Simulation summary

| crystal | space group | system | method | remark | result |
|---|---|---|---|---|---|
| 4H-SiC | No. 186 | defect pair of beryllium substituting for silicon and sulfur substituting for carbon (Be(Si)–S(C)), most stable configuration of each charge state | HSEsol | not checked against measurements | minimum eigenvalue of the elastic dipole tensor P(q = +1), electron chemical potential at the VBM (positive for a defect that expands the host) 7.5 eV; middle principal elastic dipole moment at charge +1, Fermi level at VBM (sign convention: positive expands the crystal) 9.7 eV; largest elastic dipole eigenvalue at charge +1, Fermi energy at the valence-band maximum (positive if the lattice expands) 13.2 eV |
| MgF2 (bulk) | P42/mnm | etch reaction MgF2(s) + 2 THF(g) → MgF2(THF)2(g) | RPBE//r²SCAN+rVV10 | only r2SCAN+rVV10 has a lab check's verdict | ΔE_rxn per atom removed (overall reaction) 1.39 eV |
| Mo | Im-3m | cleavage through a sheet of interstitial H in the (100) plane, 2.52 H per nm² or 1 per 4 primitive cells of the plane, neutral cell, cut between atomic planes 1.58 Å apart | r2SCAN | not checked against measurements; r2SCAN probably overstates the clean faces' magnetism | Griffith work of fracture after relaxation (both fracture surfaces together) 6.23 J m⁻² |
| H-modified W(110) (1.2 H nm⁻² added to the bare surface) | - | recoil ejection of WH from the surface, single trajectory, E_recoil = 10.74 eV, whole-group kick of WH (shared ligands counted) outward along the normal, 10 W-W + 2 H-W anchoring bonds, W depth 1.10 Å below the highest atom, 0.85 nm² cell at 0 K, departing fragment = kicked atoms + attached ligands − anything broken off | r²SCAN molecular dynamics | - | kinetic energy associated with the fragment's normal velocity at 177.79 fs 0.81 eV; kinetic energy associated with the fragment's normal velocity at 239.74 fs 0.44 eV; kinetic energy associated with the fragment's normal velocity at 317.54 fs 0.29 eV |
| Mn at the Σ13 symmetric tilt grain boundary of hcp Ru with boundary plane (31-40) and tilt axis [0001] | - | replacing Ru at the most compressed boundary site, coverage of one solute atom per 0.83 nm² | r2SCAN | this method missed its lab check | impurity segregation energy with respect to the substitutional position in bulk Ru (negative = attractive) -0.30 eV |
| a-GaZnO (Ga:Zn = 1:5) | - | O atom (bonded to 4 Zn; 3.90 Å from the defect) at interstitial H (charge -1; as H on metal; nearest metals Zn at 1.6 Å, Zn at 1.7 Å, Zn at 3.1 Å, Zn at 3.5 Å and Ga at 3.5 Å) | LAK on r²SCAN geometries | such values missed their lab check; a learned potential made the glass; usually not the lowest form at this charge; includes a lasting rearrangement of the glass | ¹⁷O quadrupolar coupling constant C_Q -1.97 MHz |
| Ir(Me-amd)(CO)2 adsorbed on Ir(111) precovered with 7.4 Si per nm² | - | 1.61 nm² cell, Me-amd: N,N'-dimethylacetamidinate | rev-vdW-DF2 | the surface itself rearranges | q_ads (Bader) -0.92 e; Δφ on adsorption -0.90 eV; top harmonic vibrational frequency of the adsorbed species 3084 cm⁻¹ |
| hydroxylated bixbyite In2O3(111) substrate with 3.4 × 10¹⁴ bridging OH groups/cm² | - | C atom (in C12H33HfN4; bonded to 3 H and N; C-N 1.46 Å; one of 3 alike) of reacted Hf(NEtMe)4 (turned into C12H33HfN4 (with H from the slab, on O)), surface concentration Γ = 0.56 nm⁻² | r²SCAN ΔSCF on r²SCAN+rVV10 geometries | its lab check passed, but had no case like this; other products may be lower | binding energy Eb of the carbon 1s level with respect to the vacuum level of the surface without adsorbates (calibrated to one measured line) 289.97 eV |